[r2SCAN+D3(BJ)] TaS2 in R-3m, sheet, 2 layers: mean distance to the nearest neighbour = 2.466 Å, height between the outermost atoms = 9.109 Å, mean spacing of the layers = 6.074 Å
[DFT-PBE] ScTaGe4 in F222, (110) surface, 6.7 Å film: mean distance to the nearest neighbour = 2.594 Å, distance between the film's outermost nuclei = 6.295 Å, shortest distance between two atoms = 2.545 Å
[DFT-PBE] MoGeSi(110) in I4mm, thickness t = 4.6 Å: mean distance to the nearest neighbour = 2.530 Å, distance between the film's outermost nuclei = 2.625 Å, shortest distance between two atoms = 2.475 Å
[DFT-PBEsol] Y₂O₃(0001) in R3̄c, thickness t = 10.0 Å: mean distance to the nearest neighbour = 2.157 Å, distance between the film's outermost nuclei = 8.562 Å, shortest distance between two atoms = 2.055 Å
[DFT-PBEsol] NaGa4, (100) film, about 8 Å thick, with Si for the outermost Ga: mean distance to the nearest neighbour = 2.635 Å, height between the outermost atoms = 6.450 Å, distance from a replaced site to the nearest atom of the rest of the film = 2.468 Å
[DFT-PBEsol] CoFeB₂(100) in Pmn2₁, thickness t = 4.5 Å: mean distance to the nearest neighbour = 1.932 Å, distance between the film's outermost nuclei = 2.939 Å, shortest distance between two atoms = 1.799 Å
[DFT-PBE] TaAlO₄(110) in I4₁md, thickness t = 4.6 Å: mean distance to the nearest neighbour = 1.849 Å, distance between the film's outermost nuclei = 4.255 Å, shortest distance between two atoms = 1.830 Å
[DFT-PBE] TaAgS₃(110) in Cmcm, thickness t = 6.6 Å: mean distance to the nearest neighbour = 2.427 Å, distance between the film's outermost nuclei = 6.079 Å, shortest distance between two atoms = 2.282 Å
[PBE+D3(BJ)] SnZnSe2 in R3m, sheet, 2 layers: mean distance to the nearest neighbour = 2.565 Å, height between the outermost atoms = 12.77 Å, mean spacing of the layers = 7.883 Å
[DFT-PBEsol] ordered ZnS₀.₅Se₀.₅(101̄0) in P6₃mc, thickness t = 13.4 Å: mean distance to the nearest neighbour = 2.311 Å, distance between the film's outermost nuclei = 13.06 Å, shortest distance between two atoms = 2.239 Å
[DFT-PBE] KScBr4 in Cmmm, (010) surface, 21.2 Å film: mean distance to the nearest neighbour = 2.757 Å, distance between the film's outermost nuclei = 19.83 Å, shortest distance between two atoms = 2.596 Å
[DFT-PBE] B2 AlRh(110) in Pm3̄m, thickness t = 12.7 Å: mean distance to the nearest neighbour = 2.560 Å, distance between the film's outermost nuclei = 10.80 Å, shortest distance between two atoms = 2.508 Å
[DFT-PBEsol] CoTiSi(010) in Pnma, thickness t = 3.7 Å: mean distance to the nearest neighbour = 2.325 Å, distance between the film's outermost nuclei = 2.036 Å, shortest distance between two atoms = 2.310 Å
[DFT-PBE] AlBa₂Sb, film with its surfaces parallel to the (010) planes, approximately 10 Å thick, indexed in the ordered unit cell, with As on the outermost Sb sites: mean distance to the nearest neighbour = 3.092 Å, height between the outermost atoms = 8.050 Å, distance from a replaced site to the nearest atom of the rest of the film = 2.686 Å
[r2SCAN+D3(BJ)] MoSeTe in Pmn2₁, atomically thin sheet, 4 ML: mean distance to the nearest neighbour = 2.603 Å, height between the outermost atoms = 24.95 Å, mean spacing of the layers = 7.013 Å
[DFT-PBE] Al₂Ni(001) in Immm, thickness t = 8.0 Å: mean distance to the nearest neighbour = 2.571 Å, distance between the film's outermost nuclei = 6.726 Å, shortest distance between two atoms = 2.556 Å